{"compound": "a-InGaZnO4 cooled at a rate of 3 × 10¹² K/s", "system": "Zn atom (neighbours O at 1.88, 1.89, 2.01 and 2.36 Å; nearest metal In at 3.13 Å), no defects, quench #3", "method": "HSE06 ΔSCF on r2SCAN geometries", "remark": "not checked against measurements; a learned potential made the glass", "Zn 2p core-level binding energy shift relative to the Zn average in the defect-free film [eV]": 0.16}
{"compound": "diamond cubic Si", "space_group": "Fd-3m", "system": "Se on Si's site next to Zn on Si's site, charge 0, atom: Zn with 3 Si at 2.33 Å and 1 Se at 2.63 Å, part of the defect", "method": "HSE06 ΔSCF on r2SCAN geometries", "remark": "such values missed their lab check, which had only other elements; one k-point can split like atoms by about 0.3 eV", "Zn 2p core-level shift with respect to Zn_Si in the -2 charge state [eV]": 1.05}
{"compound": "amorphous indium gallium zinc oxide with an atomic ratio of In:Ga:Zn = 5:1:6", "system": "Zn atom (neighbours O at 1.97, 1.98 and 2.12 Å; H at 1.60 Å; nearest metal Zn at 2.59 Å; 1.6 Å from the defect) at interstitial H (charge -1; as H on metal; nearest metals Zn at 1.6 Å, Zn at 1.7 Å, In at 2.7 Å, In at 3.4 Å and Ga at 3.6 Å)", "method": "LAK ΔSCF on r2SCAN geometries", "remark": "not checked against measurements; a learned potential made the glass; usually not the lowest form at this charge; includes a lasting rearrangement of the glass; without the cell's charged background, about 0.2 eV higher per unit of positive charge", "Zn 2p core-level binding energy shift relative to the Zn average in the defect-free film [eV]": 0.16}
{"compound": "amorphous indium gallium zinc oxide with an atomic ratio of In:Ga:Zn = 2:1:2", "system": "Zn atom (neighbours O at 1.91, 2.04 and 2.04 Å; H at 1.71 Å; nearest metal Zn at 2.78 Å; 1.71 Å from the defect) at an O vacancy holding two H (charge +2; as one H on metal and a hydroxyl; the missing O was bonded to 1 In, 1 Ga and 2 Zn; nearest metals Zn at 1.8 Å, Zn at 2.0 Å, Ga at 2.2 Å, In at 2.9 Å and Zn at 3.3 Å)", "method": "r2SCAN ΔSCF", "remark": "not checked against measurements; a learned potential made the glass; without the cell's charged background, about 0.2 eV higher per unit of positive charge", "Zn 2p core-level binding energy shift relative to the Zn average in the defect-free film [eV]": 0.50}
{"compound": "amorphous gallium zinc oxide with an atomic Ga:Zn ratio of 2:1", "system": "Zn atom (neighbours O at 1.89, 1.91, 2.05 and 2.05 Å; nearest metal Ga at 2.80 Å; 3.63 Å from the defect) at an O vacancy (charge +2; the missing O was bonded to 2 Ga and 2 Zn; nearest metals Ga at 1.8 Å, Zn at 2.3 Å, Zn at 2.6 Å, Ga at 2.6 Å and Zn at 3.0 Å)", "method": "r2SCAN ΔSCF", "remark": "not checked against measurements; a learned potential made the glass; includes a lasting rearrangement of the glass; without the cell's charged background, about 0.2 eV higher per unit of positive charge", "Zn 2p core-level binding energy shift relative to the Zn average in the defect-free film [eV]": 0.59}
{"compound": "amorphous indium gallium zinc oxide with an atomic ratio of In:Ga:Zn = 1:3:2", "system": "Zn atom (neighbours O at 1.84, 1.89 and 1.95 Å; nearest metal Ga at 2.91 Å; 2.4 Å from the defect) at an O vacancy (charge +2; the missing O was bonded to 1 Ga and 2 Zn; nearest metals Zn at 2.4 Å, Zn at 2.6 Å, Ga at 2.8 Å, Ga at 3.4 Å and Ga at 3.4 Å)", "method": "HSE06 ΔSCF on r2SCAN geometries", "remark": "not checked against measurements; a learned potential made the glass; without the cell's charged background, about 0.2 eV higher per unit of positive charge", "Zn 2p core-level binding energy shift relative to the Zn average in the defect-free film [eV]": 0.37}
{"compound": "wurtzite ZnO", "space_group": "P63mc", "system": "S on O's site next to S on O's site, charge +2, atom: Zn with 2 O at 1.85 to 1.86 Å, 2 S at 2.38 Å and 1 Zn at 2.64 Å, 2.4 Å from the defect", "method": "PBEsol ΔSCF on r2SCAN geometries", "remark": "such values missed their lab check, which had only other elements", "change in zinc 2p binding energy from its perfect-crystal value [eV]": 1.79}
{"compound": "amorphous indium zinc oxide with an atomic In:Zn ratio of 1:3", "system": "Zn atom (neighbours O at 1.91, 1.94, 1.96 and 1.98 Å; nearest metal Zn at 2.91 Å; 2.41 Å from the defect) at interstitial H (charge +1; as a hydroxyl; nearest metals Zn at 2.4 Å, Zn at 2.4 Å, Zn at 2.5 Å, Zn at 2.9 Å and Zn at 2.9 Å)", "method": "r2SCAN ΔSCF", "remark": "not checked against measurements; a learned potential made the glass; without the cell's charged background, about 0.2 eV higher per unit of positive charge", "Zn 2p core-level binding energy shift relative to the Zn average in the defect-free film [eV]": 0.11}
{"compound": "amorphous indium gallium zinc oxide with an atomic ratio of In:Ga:Zn = 5:1:3", "system": "Zn atom (with a share of the trapped electrons; neighbours O at 1.95, 1.98 and 2.11 Å; nearest metal Ga at 2.38 Å; 1.71 Å from the defect) at an O vacancy (charge 0; the missing O was bonded to 2 In, 1 Ga and 1 Zn; nearest metals Ga at 1.7 Å, Zn at 1.7 Å, In at 2.5 Å, In at 3.0 Å and Ga at 3.5 Å)", "method": "r2SCAN ΔSCF", "remark": "not checked against measurements; a learned potential made the glass", "Zn 2p core-level binding energy shift relative to the Zn average in the defect-free film [eV]": -0.15}
{"compound": "amorphous indium gallium zinc oxide with an atomic ratio of In:Ga:Zn = 4:1:1", "system": "Zn atom (neighbours O at 1.92, 1.95, 2.15 and 2.24 Å; H at 1.91 Å; nearest metal In at 2.76 Å; 1.9 Å from the defect) at an O vacancy holding one H (charge +1; as H on metal; the missing O was bonded to 3 In and 1 Zn; nearest metals Zn at 1.9 Å, In at 2.1 Å, In at 2.2 Å, In at 2.4 Å and In at 3.6 Å)", "method": "r2SCAN ΔSCF", "remark": "not checked against measurements; a learned potential made the glass; without the cell's charged background, about 0.2 eV higher per unit of positive charge", "Zn 2p core-level binding energy shift relative to the Zn average in the defect-free film [eV]": 0.66}
{"compound": "amorphous In-Ga-Zn oxide (In:Ga:Zn = 3:1:2)", "system": "Zn atom (neighbours O at 1.85, 1.87 and 1.99 Å; nearest metal Zn at 3.10 Å; 1.89 Å from the defect) at an O vacancy (charge +2; the missing O was bonded to 3 In and 1 Zn; nearest metals Zn at 1.9 Å, In at 2.3 Å, In at 2.4 Å, In at 2.6 Å and In at 3.4 Å)", "method": "HSE06 ΔSCF on r2SCAN geometries", "remark": "not checked against measurements; a learned potential made the glass; includes a lasting rearrangement of the glass; without the cell's charged background, about 0.2 eV higher per unit of positive charge", "Zn 2p core-level binding energy shift relative to the Zn average in the defect-free film [eV]": 0.68}
{"compound": "amorphous Ga-Zn oxide (Ga:Zn = 1:1)", "system": "Zn atom (neighbours O at 1.96, 2.04 and 2.35 Å; H at 1.60 Å; nearest metal Ga at 2.64 Å; 1.6 Å from the defect) at an O vacancy holding one H (charge -1; as H on metal; the missing O was bonded to 1 Ga and 3 Zn; nearest metals Ga at 1.5 Å, Zn at 1.7 Å, Zn at 1.8 Å, Zn at 2.0 Å and Ga at 3.3 Å)", "method": "HSE06 ΔSCF on r2SCAN geometries", "remark": "not checked against measurements; a learned potential made the glass; metals trap two of the electrons, and in HSE06 such forms are almost never as stable as charge +1; without the cell's charged background, about 0.2 eV higher per unit of positive charge", "Zn 2p core-level binding energy shift relative to the Zn average in the defect-free film [eV]": 0.53}
{"compound": "amorphous indium gallium zinc oxide with an atomic ratio of In:Ga:Zn = 4:2:3", "system": "Zn atom (neighbours O at 1.94, 2.06 and 2.08 Å; H at 1.63 Å; nearest metal In at 3.13 Å; 1.63 Å from the defect) at interstitial H (charge -1; as H on metal; nearest metals Zn at 1.6 Å, In at 1.9 Å, In at 2.4 Å, In at 3.1 Å and In at 3.2 Å)", "method": "r2SCAN ΔSCF", "remark": "not checked against measurements; a learned potential made the glass; usually not the lowest form at this charge; includes a lasting rearrangement of the glass; without the cell's charged background, about 0.2 eV higher per unit of positive charge", "Zn 2p core-level binding energy shift relative to the Zn average in the defect-free film [eV]": 0.05}
{"compound": "amorphous In-Ga-Zn oxide (In:Ga:Zn = 1:2:1)", "system": "Zn atom (with a share of the trapped electrons; neighbours O at 1.89, 1.98 and 2.04 Å; nearest metal Ga at 2.38 Å; 3.44 Å from the defect) at an O vacancy holding one H (charge -1; as H on metal; the missing O was bonded to 1 In, 2 Ga and 1 Zn; nearest metals Zn at 1.8 Å, In at 2.2 Å, Ga at 2.4 Å, Ga at 3.1 Å and Zn at 3.4 Å)", "method": "LAK ΔSCF on r2SCAN geometries", "remark": "not checked against measurements; a learned potential made the glass; it may ionize in a larger cell; metals trap two of the electrons, and in HSE06 such forms are almost never as stable as charge +1; without the cell's charged background, about 0.2 eV higher per unit of positive charge", "Zn 2p core-level binding energy shift relative to the Zn average in the defect-free film [eV]": -0.61}
{"compound": "amorphous In-Ga-Zn oxide (In:Ga:Zn = 1:1:4)", "system": "Zn atom (neighbours O at 1.94, 1.95, 1.96 and 2.01 Å; nearest metal Zn at 2.95 Å), defect-free, quenched sample 2", "method": "LAK ΔSCF on r2SCAN geometries", "remark": "not checked against measurements; a learned potential made the glass", "Zn 2p core-level binding energy shift relative to the Zn average in the defect-free film [eV]": -0.18}
{"compound": "bilayer of a-Al2O3 on top of a-In3GaZn2O8", "system": "Zn atom (bonded to 4 O at 1.92 to 2.09 Å; 2.3 Å from the defect's centre; 1.9 Å into the amorphous In3GaZn2O8 from the interface) at an O vacancy with added 2 H (charge +3; spin moment 1 μB; 1.9 Å into the amorphous In3GaZn2O8 from the interface) in a stack", "method": "HSE06 ΔSCF", "remark": "atoms' shifts narrowly missed their lab check; one small model of the interface; the mean of any spin-split line; includes a wider rearrangement of the stack; the passivant doesn't stay bonded at the defect", "Zn 2p binding energy shift relative to the average inside the defect-free amorphous In3GaZn2O8 [eV]": 1.08}
{"compound": "rutile SnO2", "space_group": "P42/mnm", "system": "Zn on Sn's site next to interstitial H, charge -1, atom: Zn with 6 O at 1.97 to 2.35 Å, part of the defect", "method": "HSE06 ΔSCF on r2SCAN geometries", "remark": "such values missed their lab check, which had only other elements", "Zn 2p core-level shift with respect to Zn_Sn in the -2 charge state [eV]": 0.73}
{"compound": "amorphous In-Zn oxide (In:Zn = 1:2)", "system": "Zn atom (neighbours O at 1.88, 1.98 and 2.01 Å; H at 1.68 Å; nearest metal Zn at 2.88 Å; 1.68 Å from the defect) at an O vacancy holding two H (charge 0; as two H on metals; the missing O was bonded to 4 In; nearest metals In at 2.3 Å, In at 2.6 Å, In at 2.6 Å, In at 2.8 Å and Zn at 3.0 Å)", "method": "HSE06 ΔSCF on r2SCAN geometries", "remark": "not checked against measurements; a learned potential made the glass", "Zn 2p core-level binding energy shift relative to the Zn average in the defect-free film [eV]": -0.01}
{"compound": "bilayer of a-HfO2 on top of a-In3GaZn2O8", "system": "Zn atom (bonded to 4 O at 1.96 to 2.00 Å and 1 Ag at 2.59 Å; bonded to the added Ag; 2.7 Å into the amorphous In3GaZn2O8 from the interface) at interstitial Ag (charge +1; 0.5 Å into the amorphous In3GaZn2O8 from the interface) in a stack", "method": "r2SCAN ΔSCF on HSE06 geometries", "remark": "atoms' shifts narrowly missed their lab check; one small model of the interface; includes a wider rearrangement of the stack; atoms move off their sites", "Zn 2p BE shift vs. the same atom without the defect [eV]": 0.32}
{"compound": "amorphous indium gallium zinc oxide with an atomic ratio of In:Ga:Zn = 1:1:2", "system": "Zn atom (neighbours O at 1.80, 1.87 and 2.01 Å; nearest metal In at 2.81 Å; 2.45 Å from the defect) at an O vacancy (charge +2; the missing O was bonded to 3 In and 1 Zn; nearest metals In at 2.1 Å, In at 2.2 Å, Zn at 2.4 Å, In at 2.8 Å and Zn at 3.5 Å)", "method": "r2SCAN ΔSCF", "remark": "not checked against measurements; a learned potential made the glass; includes a lasting rearrangement of the glass; without the cell's charged background, about 0.2 eV higher per unit of positive charge", "Zn 2p core-level binding energy shift relative to the Zn average in the defect-free film [eV]": 0.64}
{"compound": "amorphous Ga-Zn oxide (Ga:Zn = 1:5)", "system": "nearest metal to an H on metal at interstitial H (charge -1)", "method": "r2SCAN ΔSCF", "remark": "not checked against measurements; a learned potential made the glass; without the cell's charged background, about 0.2 eV higher per unit of positive charge; some sites include a lasting rearrangement of the glass; most sites probably have a lower form", "Zn 2p core-level shift (CLS) averaged over 7 Zn sites and referenced to the mean Zn binding energy in the defect-free film [eV]": 0.21, "Zn 2p binding energy minus its mean value in the defect-free film (minimum over 7 Zn sites) [eV]": -0.10, "Zn 2p core-level binding energy shift relative to the Zn average in the defect-free film (maximum over 7 sites where the atom is Zn) [eV]": 0.48}
{"compound": "amorphous indium zinc oxide with an atomic In:Zn ratio of 1:5", "system": "Zn atom (with a share of the trapped electrons; neighbours O at 1.97, 1.99 and 2.00 Å; nearest metal Zn at 2.61 Å; 2.11 Å from the defect) at an O vacancy (charge 0; the missing O was bonded to 4 Zn; nearest metals Zn at 1.4 Å, Zn at 1.7 Å, Zn at 2.1 Å, Zn at 2.5 Å and Zn at 3.6 Å)", "method": "LAK ΔSCF on r2SCAN geometries", "remark": "not checked against measurements; a learned potential made the glass", "Zn 2p core-level binding energy shift relative to the Zn average in the defect-free film [eV]": 0.24}
{"compound": "amorphous indium gallium zinc oxide with an atomic ratio of In:Ga:Zn = 2:2:1", "system": "Zn atom (neighbours O at 1.91, 1.93, 1.98 and 2.08 Å; nearest metal Zn at 2.87 Å), no defects, quench #1", "method": "HSE06 ΔSCF on r2SCAN geometries", "remark": "not checked against measurements; a learned potential made the glass", "Zn 2p core-level binding energy shift relative to the Zn average in the defect-free film [eV]": 0.22}
{"compound": "wurtzite gallium nitride", "space_group": "P63mc, #186", "system": "nitrogen-site vacancy adjacent to zinc at the gallium position, charge +2, atom: Zn with 3 N at 1.93 to 1.94 Å, part of the defect", "method": "PBEsol ΔSCF on r2SCAN geometries", "remark": "such values missed their lab check, which had only other elements", "Zn 2p core-level shift with respect to Zn_Ga in the -1 charge state [eV]": 1.97}
{"compound": "amorphous gallium zinc oxide with an atomic Ga:Zn ratio of 1:2", "system": "Zn atom (with a share of the trapped electrons; neighbours O at 1.95, 1.99 and 2.17 Å; nearest metal Zn at 2.49 Å; 1.84 Å from the defect) at an O vacancy (charge 0; the missing O was bonded to 4 Zn; nearest metals Zn at 1.5 Å, Zn at 1.5 Å, Zn at 1.8 Å, Ga at 2.9 Å and Zn at 3.0 Å)", "method": "r2SCAN ΔSCF", "remark": "not checked against measurements; a learned potential made the glass", "Zn 2p core-level binding energy shift relative to the Zn average in the defect-free film [eV]": -0.34}
{"compound": "amorphous In-Ga-Zn oxide (In:Ga:Zn = 2:1:3)", "system": "Zn atom (neighbours O at 1.91, 1.97 and 2.08 Å; H at 1.61 Å; nearest metal Zn at 3.03 Å; 1.61 Å from the defect) at an O vacancy holding one H (charge -1; as H on metal; the missing O was bonded to 2 In and 1 Zn; nearest metals Zn at 1.8 Å, In at 2.1 Å, In at 2.3 Å, In at 3.3 Å and In at 3.4 Å)", "method": "LAK ΔSCF on r2SCAN geometries", "remark": "not checked against measurements; a learned potential made the glass; metals trap two of the electrons, and in HSE06 such forms are almost never as stable as charge +1; includes a lasting rearrangement of the glass; without the cell's charged background, about 0.2 eV higher per unit of positive charge", "Zn 2p core-level binding energy shift relative to the Zn average in the defect-free film [eV]": 0.40}
{"compound": "amorphous In-Ga-Zn oxide (In:Ga:Zn = 1:3:6)", "system": "Zn atom (neighbours O at 1.90, 2.00, 2.02 and 2.04 Å; nearest metal Zn at 2.97 Å), defect-free, quenched sample 1", "method": "LAK ΔSCF on r2SCAN geometries", "remark": "not checked against measurements; a learned potential made the glass", "Zn 2p core-level binding energy shift relative to the Zn average in the defect-free film [eV]": -0.09}
{"compound": "amorphous indium gallium zinc oxide with an atomic ratio of In:Ga:Zn = 2:3:1", "system": "Zn atom (neighbours O at 1.91, 1.96, 2.03 and 2.07 Å; nearest metal Ga at 2.98 Å), no defects, quench #1", "method": "r2SCAN ΔSCF", "remark": "not checked against measurements; a learned potential made the glass", "Zn 2p core-level binding energy shift relative to the Zn average in the defect-free film [eV]": 0.41}
{"compound": "bilayer of a-Al2O3 on top of a-InGaZn4O7", "system": "Zn atom (bonded to 1 H at 1.69 Å and 3 O at 1.92 to 1.98 Å; bonded to the added H; 1.4 Å into the amorphous InGaZn4O7 from the interface) at an O vacancy with added 2 H (charge +2; 1.4 Å into the amorphous Al2O3 from the interface) in a stack", "method": "PBEsol ΔSCF on HSE06 geometries", "remark": "atoms' shifts narrowly missed their lab check; one small model of the interface; includes a wider rearrangement of the stack", "Zn 2p BE shift vs. the same atom without the defect [eV]": 0.47, "initial-state component of the Zn 2p CLS vs. the same atom in the defect-free cell [eV]": 0.80, "final-state (screening) contribution to the Zn 2p binding energy shift relative to the same atom in the defect-free structure [eV]": -0.33}